With r²SCAN+D3(BJ), we obtain for Al_Zn in monoclinic Ti₅ZnGa₂ (No. 12) (1 of 4 replaced) a density of states within about 0.4 eV of the Fermi level of 0.884 states/eV per atom.

With r²SCAN+SOC, we obtain for Ge_Sn (site 2 of 2) in tetragonal AgSn₄Sb₅ (No. 139) (1 of 20 replaced) (remark: doubtful: the cells may differ in a second way, such as a distortion that only some of them made, so their differences needn't come from the stated change) a density of states within about 0.4 eV of the Fermi level of 0.458 states/eV per atom.

With HSEsol, we obtain for a neutral H interstitial in Hf9In2Al (P4/mmm) (24-atom cell) a density of states within about 0.4 eV of the Fermi level of 0.588 states/eV per atom.

Calculations on Ir_Pt (next to 12 Pt) in cubic Pt₇Cu (No. 225) (1 of 28 replaced) with HSE12 yield a density of states within about 0.4 eV of the Fermi level of 0.742 states/eV per atom.